{"formula": "amorphous ternary oxide containing indium and zinc in a mole ratio of 1 to 5", "case": "O atom (of a hydroxyl; neighbours Zn at 2.04 Å (which has 5 O), In at 2.14 Å (5 O), Zn at 2.14 Å (4 O); H at 1.017 Å; 1.02 Å from the defect) at interstitial H (charge -1; as a hydroxyl; nearest metals Zn at 2.3 Å, Zn at 2.3 Å, In at 2.5 Å, Zn at 2.6 Å and Zn at 2.6 Å)", "xc": "LAK on r²SCAN geometries", "remark": "such values missed their lab check; a learned potential made the glass; it may ionize in a larger cell; metals trap two of the electrons, and in HSE06 such forms are almost never as stable as charge +1; includes a lasting rearrangement of the glass; the sign means little, as η is near 1", "¹⁷O C_Q [MHz]": -3.53, "EFG asymmetry parameter η": 0.70}
{"formula": "wurtzite AlN", "sg": "P63mc", "case": "Cd on Al's site, in its lowest form at each charge", "xc": "hybrid DFT (HSE06)", "remark": "not checked against measurements", "E_f(strained) − E_f(unstrained) for q = -1 at E_F = E_VBM, hydrostatic ΔV/V_0 = -1.5% [meV]": 207, "E_f(strained) − E_f(unstrained) for q = -1 at E_F = E_VBM, hydrostatic ΔV/V_0 = +1.5% [meV]": -203, "E_form(ε_biax = -2%) − E_form(ε_biax = 0), (001) plane, q = -1, E_F = E_V [meV]": 563, "E_form(ε_biax = +2%) − E_form(ε_biax = 0), (001) plane, q = -1, E_F = E_V [meV]": -589, "change in defect formation energy at -1% strain under uniaxial stress along [100] for charge state -1, most favorable orientation, Fermi level at the VBM [meV]": 105, "change in defect formation energy at +1% strain under uniaxial stress along [100] for charge state -1, most favorable orientation, Fermi level at the VBM [meV]": -108}
{"formula": "Rh_2 adsorbed on pristine rutile TiO2(110)", "case": "lowest-energy geometry found, no chemical reaction with the support", "xc": "rev-vdW-DF2", "remark": "the same calculation in r2SCAN+rVV10 missed its lab check; depends on the slab's thickness", "energy per atom to break the cluster up completely into isolated adatoms on the surface [eV]": 0.70, "binding energy of one atom to the rest of the adsorbed cluster, relative to an isolated adatom (positive if bound) [eV]": 1.41, "energy per atom relative to the bulk metal [eV]": 2.56, "cluster binding energy per atom with respect to atoms in vacuum (> 0 if bound) [eV]": 3.55}
{"formula": "pristine RuAl(110)", "case": "C atom (in C2H5S; bonded to 2 H, C and S) of reacted EtSH (split into C2H5S (on Ru) and H (on Ru)), surface concentration Γ = 1.00 nm⁻²", "xc": "PBEsol ΔSCF on r²SCAN+rVV10 geometries", "remark": "its lab check passed, but had no case like this; other products may be lower", "BE(C 1s) relative to the Fermi edge with single-line experimental calibration [eV]": 284.55}
{"formula": "C", "sg": "Fd-3m", "case": "Ga on C's site, charge -1, no free-carrier scattering, 1e20 defects/cm³", "xc": "HSE06 (partly with r²SCAN force constants) + T-matrix and Boltzmann transport", "remark": "the same calculation in r2SCAN missed its lab check on dopants that give free carriers", "κ_L (300 K, defect mass perturbation only) [W/m·K]": 675, "lattice thermal conductivity at 300 K with defect scattering from force-constant changes only [W/m·K]": 1220}
{"formula": "PtSi", "sg": "Pnma", "case": "free-standing 0.57 nm diameter [010] nanowire, 6 atoms per repeat, as Pt3Si3", "xc": "PBEsol on rescaled r²SCAN geometries", "remark": "run without spin, though it may be magnetic", "electronic density of states at the Fermi energy, N(E_F) [states/(eV atom)]": 0.974}
{"formula": "SiMe2(NMe2)2 adsorbed on bare C54-TiSi2(001)", "case": "not dissociated, surface concentration 0.64E14 cm-2", "xc": "rev-vdW-DF2", "remark": "not checked against measurements; the thin slab distorts; the surface is metastable, as it has a lower form", "adsorption energy (negative if bound) [eV]": -1.22}
{"formula": "WC (tungsten carbide)", "sg": "P-6m2", "case": "manganese in an interstitial position", "xc": "DFT (r2SCAN)", "net Bader charge of manganese [e]": 0.07, "local magnetic moment on Mn [μ_B]": 0.0, "relaxation volume ΔV_rel [Å^3]": 14.3, "shortest manganese-carbon distance [angstrom]": 1.86, "shortest manganese-tungsten distance [angstrom]": 2.32}
{"formula": "isolated neutral He–Ru diatomic system", "case": "energetically lowest electronic state obtained", "xc": "scalar-relativistic r²SCAN", "splitting between the two lowest-energy electron configurations found (R = 0.9 Å) [eV]": 0.15, "splitting between the two lowest-energy electron configurations found (R = 1 Å) [eV]": 0.22, "splitting between the two lowest-energy electron configurations found (R = 1.1 Å) [eV]": 0.28, "splitting between the two lowest-energy electron configurations found (R = 1.2 Å) [eV]": 0.31, "splitting between the two lowest-energy electron configurations found (R = 1.3 Å) [eV]": 0.33, "splitting between the two lowest-energy electron configurations found (R = 1.4 Å) [eV]": 0.33}
{"formula": "dissociative electron attachment to gas-phase P(O)H yielding PH⁻ + O", "xc": "r²SCAN-D4//ωB97X-D3(BJ)", "remark": "not checked against measurements", "0 K thermochemical limit for the reaction [eV]": 4.69}
{"formula": "Mo (110), bare", "case": "reaction MoCp2H2 → MoH(C5H5)2* + H* (MoCp2H2 = bis(cyclopentadienyl)dihydridomolybdenum) at a full inhibitor layer of bis(dimethylamino)dimethylsilane (bound by SiMe2(NMe2)2 → SiC6H17N2* + ½ H2; 2.0 per nm²), less one molecule per cell,, 1.54 nm² surface unit cell, gas-phase pressure of 10 Pa", "xc": "transition-state theory on rev-vdW-DF2//r²SCAN+rVV10", "remark": "not checked against measurements; with estimated vibrations", "log10(net TOF / s⁻¹) at 150 °C, without competing reactions": 4.2, "log10(net TOF / s⁻¹) at 250 °C, without competing reactions": 4.2, "log10(net TOF / s⁻¹) at 350 °C, without competing reactions": 4.1}
{"formula": "Al7InN8", "sg": "Cm", "case": "tantalum in an interstitial position, atomically ordered alloy", "xc": "r²SCAN with HSE06 band edges", "remark": "a lower state may be missing; spin-orbit coupling matters here, and is left out; less sure for a partly filled d or f shell; an unsure finite-size correction; the host's gap may be too narrow", "(3+/4+) defect level above the top of the valence band [eV]": 1.75, "(3+/4+) defect level below the bottom of the conduction band [eV]": 2.78, "(2+/3+) defect level above the top of the valence band [eV]": 2.62, "(2+/3+) defect level below the bottom of the conduction band [eV]": 1.91}
{"formula": "hydroxylated (0001) face of La2O3 in the hexagonal phase with an areal density of 10.0 OH per nm²", "case": "band of the bend of OH bonded to three La (the 2nd highest in wavenumber of 6 such; one mode per cell), slab model with a cell area of 1.2 nm²", "xc": "DFT (PBEsol)", "remark": "not checked against measurements; one of several forms of this termination", "IR intensity per cell from the dynamic dipole normal to the surface [km/mol]": 1.5}
{"formula": "sp²-bonded amorphous phase of BN", "case": "one N2 molecule, most stable location in one simulation box, center-to-nearest-atom distance in undisturbed glass: 2.74 Å, shortest contact: N···B 2.82 Å", "xc": "rev-vdW-DF2 on r²SCAN+rVV10 geometries", "remark": "not checked against measurements; the glass is a bond-switching model; for the intact gas, which may also react with the glass", "E_sol (vs. free gas, < 0 if bound) [eV]": 0.11}
{"formula": "electron-induced heterolytic dissociation AgCl(NH3) → AgCl⁻ + NH3⁺ in the gas phase", "xc": "PBE0-D3(BJ)//ωB97X-D3(BJ)", "remark": "not checked against measurements", "0 K thermochemical limit for the reaction [eV]": 9.73}
{"formula": "isolated neutral C–Sb diatomic system", "case": "lowest-lying state found, measured from the free-atom dissociation limit", "xc": "scalar-relativistic CCSD(T)", "remark": "not checked against measurements", "energy relative to the separated atoms at R = 0.5 Å [eV]": 662.8, "energy relative to the separated atoms at R = 0.6 Å [eV]": 376.2, "energy relative to the separated atoms at R = 0.7 Å [eV]": 222.1, "energy relative to the separated atoms at R = 0.8 Å [eV]": 136.8, "energy relative to the separated atoms at R = 0.9 Å [eV]": 86.82, "energy relative to the separated atoms at R = 1 Å [eV]": 55.44}
{"formula": "gas-phase reaction [Bi(OEt)3]2 → 2 Bi(OEt)3", "xc": "a collision-limit estimate on r²SCAN-D4//PBE0-D3(BJ)", "remark": "not checked against measurements; at the collision or kT/h limit", "upper bound on log10(k∞/s⁻¹) at 300 °C": 13.1}
{"formula": "bare non-crystalline InGaZnO4", "case": "surface Zn atom (bonded to H and 3 O; 0.9 Å below the adsorbate-free surface's top heavy atom) beside intact adsorbed SiHCl3, surface concentration Γ = 0.86 nm⁻²", "xc": "r²SCAN ΔSCF on r²SCAN+rVV10 geometries", "remark": "its lab check passed, but had no case like this; one small patch, and a learned potential made the glass; partly dissociated, with a bond stretched by over 18%; its calibration, in a metal, may not carry over; at best metastable, as a reacted form is lower", "Zn 2p3/2 binding energy (referenced to the vacuum level of the adsorbate-free surface, calibrated to one measured line) [eV]": 1028.45}
{"formula": "hydroxylated monoclinic ZrO2(-111), with 4.5 bridging OH per nm²", "case": "C atom (in C7H12NOZr; bonded to H, 2 C and Zr; one of 5 alike) of the adsorbed product of the step O-Zr(C5H5)(NMe2)2* + H2O → O-Zr(C5H5)(NMe2)(OH)* + HNMe2 (earlier: ZrCp(NMe2)3 binds at O-H and loses NMe2 as HNMe2), coverage 0.75 per nm²", "xc": "r²SCAN on r²SCAN+rVV10 geometries", "remark": "the product may have lower forms", "Bader effective charge of carbon in the ground state [e]": -0.20, "final-state Bader charge of C, including the core-hole charge [e]": -1.28, "Bader electrons gained by the adsorbate upon core-hole creation (overestimates the charge transfer)": 0.20, "spread of initial-state C 1s binding-energy shifts over like sites (maximum minus minimum) [eV]": 0.11}
{"formula": "wurtzite-phase Al0.67Sc0.33N(0001) layer between two platinum (111) contacts held at the same potential", "case": "8 cation planes thick, ordered alloy with zigzag chains of the rarer cation, fcc Pt strained to fit the film, abrupt single-domain model, with 1/3 N removed and 1/3 O added for each outermost cation at its top interface, polarized toward the top interface", "xc": "r²SCAN+rVV10", "remark": "the same calculation in HSE06 missed its lab check", "E_C − E_F at the interface that the polarisation points away from [eV]": 1.80, "electron SBH at the interface on the head side of the polarization vector [eV]": 1.47, "hole SBH at the interface on the tail side of the polarization vector [eV]": 1.42, "hole injection barrier at the electrode to which the polarization points [eV]": 1.75}
{"formula": "decomposition of surface-bound CH3C(CH2)N to surface-bound CH3C(CH)N and hydrogen adatom on Ni(111)", "xc": "harmonic transition-state theory on rev-vdW-DF2", "remark": "this method missed its lab check on barriers", "decadic logarithm of the forward rate coefficient in s⁻¹ at 200 °C": 8.9, "decadic logarithm of the forward rate coefficient in s⁻¹ at 300 °C": 9.7, "decadic logarithm of the forward rate coefficient in s⁻¹ at 400 °C": 10.2, "log10 of the reverse rate constant in s⁻¹ at 300 °C, per site at unit coverages": 8.3}
{"formula": "pristine α-Al2O3(0001)", "case": "gain peak (mostly the antisymmetric deformation of CH3 bonded to Si; the lower in wavenumber of 2 such) in the infrared difference spectrum (after less before, reacting groups only, field normal to the surface, 20 cm-1 line width) of the step SiMe3(NMe2) → SiMe3* + NMe2*, slab model with a cell area of 1.4 nm²", "xc": "r²SCAN+rVV10", "remark": "not checked against measurements; the product may have lower forms", "IR intensity increase ΔI per cell, as one line of the same peak height [km/mol]": 2.4}
{"formula": "an isolated pair of neutral Zr and Ba atoms", "case": "lowest electronic state found, head-on collision, by centre-of-mass energy", "xc": "scalar-relativistic Hartree-Fock", "remark": "not checked against measurements", "apsis of the collision at 1 eV [angstrom]": 2.531, "apsis of the collision at 3 eV [angstrom]": 2.253, "apsis of the collision at 10 eV [angstrom]": 1.917, "apsis of the collision at 30 eV [angstrom]": 1.610, "apsis of the collision at 100 eV [angstrom]": 1.282, "apsis of the collision at 300 eV [angstrom]": 0.987}
{"formula": "Ru adatom (single) on Ru(0001), top layer Ru_3Mg in composition", "xc": "transition-state theory on RPBE with PBEsol's prefactor", "remark": "not checked against measurements; the added element's arrangement is assumed", "surface-diffusion hop rate per path, lowest-barrier direction, 25 °C [s⁻¹]": 4.3e-17, "surface-diffusion hop rate per path, lowest-barrier direction, 100 °C [s⁻¹]": 2.9e-11, "surface-diffusion hop rate per path, lowest-barrier direction, 250 °C [s⁻¹]": 0.00013, "surface-diffusion hop rate per path, lowest-barrier direction, 400 °C [s⁻¹]": 0.61}